PBEsol+DMFT at 600 K with a fixed double counting run on Fe3Al2Ge (P-3m1), double counting: fixed, bands: pbesol, kelvin: 600 finished: spectral weight on magnetic ions normalised to the total at the poorer edge of the DMFT energy gap, assigned 0 if there is no gap or a broad band sets it = 0.00 %, DMFT average long-lived local moment per Fe atom = 0.45 Bohr magnetons
r²SCAN run on Zn5TeSe4 (I-4m2) finished: compression modulus = 62 GPa
r²SCAN run on Mn4C (Pm-3m) finished: compression modulus = 103 GPa
r²SCAN run on Mg3V2O8 (Cmce) finished: computed band gap E_g = 3.72 eV [experiment: optical gap = 3.85 eV (fundamental absorption boundary, optical absorption)]
r²SCAN run on FeCo3B4 (Pm) finished: density = 7.46 g cm⁻³, energy above the lowest-energy combination of other phases = 26 meV atom⁻¹, cohesive energy = 5.71 eV atom⁻¹, N(E_F) = 0.27 per eV per atom
HSE06 run on Hg2Cd2ZnSe5 (C2) finished: computed band gap E_g = 0.93 eV
r²SCAN run on ordered Ta0.5Nb0.5O2 (I41) finished: density = 8.00 g cm⁻³, energy above the lowest-energy combination of other phases = 47 meV atom⁻¹, cohesive energy = 7.13 eV atom⁻¹
diffusion Monte Carlo on cohesion (with LDA's fixed nodes) run on Sr3Al2P4 (C2/c) finished: DMC cohesive energy = 3.99 eV atom⁻¹
r²SCAN run on WFe2 (P63/mmc), (11-20) facet finished: work function Φ = 4.24 eV
the RPA on the volume (on r²SCAN's orbitals) run on Ru4Ir5 (I4/mmm) finished: equilibrium volume V_0 within the random phase approximation (RPA) = 13.99 Å^3/atom
r²SCAN run on spinel CdV2O4 finished: strain at ultimate tensile strength (UTS) = 28 %, [100] ideal tensile strength = 28.4 GPa
PBEsol+DMFT at 600 K with a fixed double counting, paramagnetic run on MnPt7 (Fm-3m) finished: DMFT spectral gap in the paramagnetic state = 0.0 eV, max. local √⟨m_z²⟩ (DMFT) = 4.25 Bohr magnetons, DMFT local moment m_loc on long timescales = 4.18 Bohr magnetons
r²SCAN+rVV10 run on SnTaS2 (P63/mmc) finished: modulus of rigidity = 33 GPa, elastic modulus = 87 GPa
the RPA on formation and cohesion (on r²SCAN's orbitals) run on CuP2 (P21/c) finished: RPA atomization energy per atom = 3.47 eV atom⁻¹, ACFDT-RPA formation energy = -0.156 eV atom⁻¹ [experiment: formation enthalpy = -121 kJ/mol (298 K)]
r²SCAN+U run on Al2VO5 (Cmcm) finished: density = 3.82 g cm⁻³, energy above the lowest-energy combination of other phases = 41 meV atom⁻¹
r²SCAN run on Fe3Pd4Cu (P4/mmm), (001) facet finished: surface energy per unit area = 1.68 J/m²